When a surface Ir atom (bonded to 9 Ir, and to Al of the adsorbate; level with the adsorbate-free surface's top heavy atom) beside the adsorbed product of the step AlHMe2 → AlMe2* + H* on clean Ir(111) (areal coverage of 0.98 per square nanometer) is calculated with PBEsol ΔSCF on r2SCAN+rVV10 geometries (remark: its lab check passed, but had no case like this; the product may have lower forms), the Ir 4f7/2 BE (vs. E_F, one-point calibration to experiment) is 60.31 eV and the ΔBE(Ir 4f7/2) vs. the substrate peak is -0.49 eV.